First-principles data

the reaction H2O* → OH* + H* on Ir(111) | harmonic transition-state theory on rev-vdW-DF2 (remark: this method missed its lab check on barriers) | log10 of the forward rate constant in s⁻¹ (200 °C) 5.2 | log10 of the forward rate constant in s⁻¹ (300 °C) 6.3 | log10 of the forward rate constant in s⁻¹ (400 °C) 7.1 | log10 of the backward rate constant in s⁻¹ (300 °C, per site at unit coverages) 8.6 | log10 of the reaction probability per collision from the gas (300 °C) -4.5
reaction Mo((CH3)3CN)2Cl2* + AlH3* → Mo((CH3)3CN)2Cl* + AlH3Cl* on Mo(110) | harmonic transition-state theory on RPBE//rev-vdW-DF2 (remark: a lower path, on which other bonds change too, may exist; the barrier may be far too high, as the path may not begin at the reactant's lowest pose) | log10 of the forward rate constant in s⁻¹ (200 °C, per site at unit coverages) 0.4 | log10 of the forward rate constant in s⁻¹ (300 °C, per site at unit coverages) 2.3 | log10 of the forward rate constant in s⁻¹ (400 °C, per site at unit coverages) 3.7
dissociation step C2(a) → 2 C(a) on TiN(100) with an outermost layer of N and Ti atoms | harmonic transition-state theory on optB88-vdW//rev-vdW-DF2 (remark: the same calculation in rev-vdW-DF2 missed its lab check on barriers) | log10 of the forward rate constant in s⁻¹ (200 °C) -5.4 | log10 of the forward rate constant in s⁻¹ (300 °C) -2.3 | log10 of the forward rate constant in s⁻¹ (400 °C) -0.1 | log10 of the backward rate constant in s⁻¹ (300 °C, per site at unit coverages) 7.5
reaction Ru(Me-amd)(CO)2* → Ru(CO)2* + Me-amd* on Ru(10-11), Me-amd: N,N'-dimethylacetamidinate | harmonic transition-state theory on r2SCAN+rVV10//rev-vdW-DF2 (remark: the same calculation in rev-vdW-DF2 missed its lab check on barriers) | log10 of the forward rate constant in s⁻¹ (200 °C) 7.6 | log10 of the forward rate constant in s⁻¹ (300 °C) 8.6 | log10 of the forward rate constant in s⁻¹ (400 °C) 9.2 | log10 of the backward rate constant in s⁻¹ (300 °C, per site at unit coverages) 3.2
the reaction SiClF2* → SiF2* + Cl* on Si-terminated hexagonal MoSi2(10-11) | harmonic transition-state theory on r2SCAN+rVV10//rev-vdW-DF2 (remark: the same calculation in rev-vdW-DF2 missed its lab check on barriers; the saddle has no imaginary mode on a rigid slab) | log10 of the forward rate constant in s⁻¹ (200 °C) 11.1 | log10 of the forward rate constant in s⁻¹ (300 °C) 11.3 | log10 of the forward rate constant in s⁻¹ (400 °C) 11.5 | log10 of the backward rate constant in s⁻¹ (300 °C, per site at unit coverages) 5.9
CH$_3$CH(CH$_3$)CH$_3$(a) → CH$_3$C(CH$_3$)CH$_3$(a) + H(a) on the Al-terminated (100) face of RuAl | harmonic transition-state theory on r2SCAN+rVV10//rev-vdW-DF2 (remark: the same calculation in rev-vdW-DF2 missed its lab check on barriers) | log10 of the forward rate constant in s⁻¹ (200 °C) -3.7 | log10 of the forward rate constant in s⁻¹ (300 °C) -1.0 | log10 of the forward rate constant in s⁻¹ (400 °C) 0.9 | log10 of the backward rate constant in s⁻¹ (300 °C, per site at unit coverages) 2.5 | log10 of the reaction probability per collision from the gas (300 °C) -13.0
the reaction Nb(CH3)3Cl2* + SiCl3* → Nb(CH3)3Cl* + SiCl4* on Si-terminated NbSi2(10-12) | harmonic transition-state theory on RPBE//rev-vdW-DF2 (remark: the surface itself rearranges; only an estimate, as no saddle converged) | log10 of the forward rate constant in s⁻¹ (200 °C, per site at unit coverages) -0.8 | log10 of the forward rate constant in s⁻¹ (300 °C, per site at unit coverages) 1.8 | log10 of the forward rate constant in s⁻¹ (400 °C, per site at unit coverages) 3.5 | log10 of the backward rate constant in s⁻¹ (300 °C, per site at unit coverages) -3.0
AlHCl* → AlH* + Cl* on Ni(111) | harmonic transition-state theory on RPBE//rev-vdW-DF2 | log10 of the forward rate constant in s⁻¹ (200 °C) 10.7 | log10 of the forward rate constant in s⁻¹ (300 °C) 11.0 | log10 of the forward rate constant in s⁻¹ (400 °C) 11.2 | log10 of the backward rate constant in s⁻¹ (300 °C, per site at unit coverages) 11.1
reaction Pt(PF$_3$)$_4$* → Pt(PF$_3$)$_3$* + PF$_3$* on Si-terminated PtSi(011) (axes b < a < c) | harmonic transition-state theory on r2SCAN+rVV10//rev-vdW-DF2 (remark: the same calculation in rev-vdW-DF2 missed its lab check on barriers; DFT didn't follow the whole path) | log10 of the forward rate constant in s⁻¹ (200 °C) 8.8 | log10 of the forward rate constant in s⁻¹ (300 °C) 9.4 | log10 of the forward rate constant in s⁻¹ (400 °C) 9.9 | log10 of the backward rate constant in s⁻¹ (300 °C, per site at unit coverages) 0.8 | log10 of the reaction probability per collision from the gas (300 °C) -2.5
the reaction CHC* → C2* + H* on Si-terminated CoSi2(111) | harmonic transition-state theory on optB88-vdW//rev-vdW-DF2 (remark: the same calculation in rev-vdW-DF2 missed its lab check on barriers) | log10 of the forward rate constant in s⁻¹ (200 °C) -1.1 | log10 of the forward rate constant in s⁻¹ (300 °C) 1.4 | log10 of the forward rate constant in s⁻¹ (400 °C) 3.2 | log10 of the backward rate constant in s⁻¹ (300 °C, per site at unit coverages) 4.6
surface reaction Al(CH3CH(CH3)O)Cl2(ads) → AlCl2(ads) + CH3CH(CH3)O(ads) on Al-terminated γ-TiAl(110) | harmonic transition-state theory on optB88-vdW//rev-vdW-DF2 (remark: the same calculation in rev-vdW-DF2 missed its lab check on barriers) | log10 of the forward rate constant in s⁻¹ (200 °C) 4.1 | log10 of the forward rate constant in s⁻¹ (300 °C) 5.7 | log10 of the forward rate constant in s⁻¹ (400 °C) 6.8 | log10 of the backward rate constant in s⁻¹ (300 °C, per site at unit coverages) 9.0 | log10 of the reaction probability per collision from the gas (300 °C) 0.0
the reaction CH2C(O)O* → CHC(O)O* + H* on Rh(211) | harmonic transition-state theory on optB88-vdW//rev-vdW-DF2 (remark: the same calculation in rev-vdW-DF2 missed its lab check on barriers) | log10 of the forward rate constant in s⁻¹ (200 °C) 5.3 | log10 of the forward rate constant in s⁻¹ (300 °C) 6.7 | log10 of the forward rate constant in s⁻¹ (400 °C) 7.7 | log10 of the backward rate constant in s⁻¹ (300 °C, per site at unit coverages) 6.8